Q: What does PBEsol give for Sr2SnPbSi (space group Pm)?
A: The electronic density of states near the Fermi level (within about 0.2 eV) is 0.414 states/eV per atom, the G_Hill is 16.54 GPa, the polycrystalline Young's modulus (Hill) is 43.24 GPa, the Voigt-Reuss-Hill Poisson ratio ν_VRH is 0.307, the longitudinal sound velocity v_l (polycrystalline) is 3.189 km s⁻¹ and the v_t (polycrystal) is 1.682 km s⁻¹.

Q: What does PBEsol give for D022 NbPd3 (space group I4/mmm) (-1.5% biaxial strain in the (110) plane, other dimensions held) (remark: without LO-TO splitting)?
A: The highest Γ-point phonon frequency is 232 cm-1.

Task: estimate the r2SCAN+D3(BJ)-ATM result for magnesium germanium nitride (space group No. 122) (remark: without LO-TO splitting).
Answer: highest Γ-point phonon frequency 761 cm-1

Task: estimate the PET-MAD-S 1.6+D3(BJ) (machine-learned potential) result for ScSO (space group Cmce).
Answer: volume 14 Å3/atom

Task: estimate the HISS result for MnRh2Al3 (space group P4/mmm) (+0.75% biaxial strain in the (001) plane).
Answer: volume 14 Å3/atom

Task: estimate the r2SCAN+D3(BJ) result for calcium trisulfide (space group No. 41).
Answer: lowest zone-centre optic mode frequency (negative when imaginary) -47.13 cm-1

Task: estimate the SG4 result for ordered PtSe₀.₇₅S₀.₂₅ (space group No. 121).
Answer: enthalpy of formation -0.3 eV atom⁻¹

Q: What does PET-MAD-S 1.6 (machine-learned potential) give for InGa2AlSbAs3 (space group Amm2)?
A: The bulk modulus B_0 is 58 GPa.

Q: What does AM05 give for manganese aluminum silicide (Mn₂AlSi) (space group No. 123)?
A: The net magnetic moment μ is 0.6 μB/atom.

Task: estimate the r2SCAN+D3(BJ) result for WVS₃Se (space group No. 156).
Answer: lattice parameter along the a axis 3.205 angstrom, unit cell dimension c 12.33 angstrom, crystallographic density D_x 6.208 g/cm3, ⟨d_NN⟩ 2.401 angstrom, shortest V nearest-neighbour distance 2.360 angstrom and maximum distance from V to its first-shell neighbors 2.363 angstrom

Q: What does HSEsol+SOC give for Ti₂Nb intermetallic (space group No. 63)?
A: The theoretical VBM–CBM gap is 0.0 eV.
As measured, Ti2Nb (phase not stated) has a band gap of 0 eV (a metal, no gap).

Q: What does r2SCAN give for chromium platinum gallium sulfide (Cr₄PtGaS₈) (space group No. 216)?
A: The crystallographic density D_x is 4.861 g/cm3, the ⟨d_NN⟩ is 2.335 angstrom, the lattice parameter along the a axis is 9.988 angstrom and the ⟨d_NN⟩ (Pt site, 4-fold coordination) is 2.336 angstrom.

Task: estimate the HSE06 result for A15 V₃Sn.
Answer: enthalpy of formation -0.2 eV atom⁻¹
In the lab, V3Sn (Pm-3n) shows a formation enthalpy of -66.9 kJ/mol (cubic, 298 K).

Q: What does HSE06+D3(BJ) give for HfZr2SSe5 (space group P3m1)?
A: The theoretical VBM–CBM gap is 1.0 eV.

Task: estimate the SevenNet-l3i5 (machine-learned potential) result for BaMoPO₆ (space group No. 149) (remark: not the ground state).
Answer: bulk modulus B_0 108 GPa

Q: What does PET-OMat-S (machine-learned potential) give for Mo₃Rh intermetallic (space group No. 225)?
A: The lowest zone-centre optic mode frequency (negative when imaginary) is -96.00 cm-1.

Q: What does PBEsol give for silver titanium selenide (Ag₂TiSe₃) (space group No. 44)?
A: The lowest zone-centre optic mode frequency (negative when imaginary) is 31.76 cm-1.

Task: estimate the MACE-MPA-0 (machine-learned potential) result for MnFe2Co3 (space group P4/mmm).
Answer: G_Hill 101.6 GPa, polycrystalline Young's modulus (Hill) 261.3 GPa, elastic stiffness c11 292.4 GPa, elastic stiffness c12 156.7 GPa, elastic stiffness c13 162.8 GPa and elastic stiffness c33 279.6 GPa

Q: What does PBEsol give for MgCN2 (space group P63/mmc) (+6.75% shear strain between [1-100] and [0001]) (remark: without LO-TO splitting)?
A: The highest Γ-point phonon frequency is 2250 cm-1.

Q: What does HSE06 give for MoCu2Al (space group P2/m) (remark: doubtful: it includes the strain energy of another functional's geometry)?
A: The enthalpy of formation is 0.1 eV atom⁻¹.

Task: estimate the r2SCAN result for PbMg3TeSSe2 (space group Cm).
Answer: lowest zone-centre optic mode frequency (negative when imaginary) 57.25 cm-1, mean high-frequency relative permittivity 5.596 and mean long-wavelength refractive index 2.366

Task: estimate the HSE06 result for CsRb₂At₃ (space group No. 164) (under biaxial strain of +1% in the (0001) plane, other dimensions fixed).
Answer: theoretical minimum direct band gap 3.894 eV

Task: estimate the MACE-MPA-0 (machine-learned potential) result for MgLaLuSiO₆ (space group No. 146).
Answer: bulk modulus B_0 141 GPa

Task: estimate the r2SCAN+D3(BJ) result for bismuth sulfobromide (space group No. 11) ((100) biaxial strain, ε = -1.6%).
Answer: elastic strain energy 1.817 meV atom⁻¹ and average in-plane stress (tensile positive) -0.611 GPa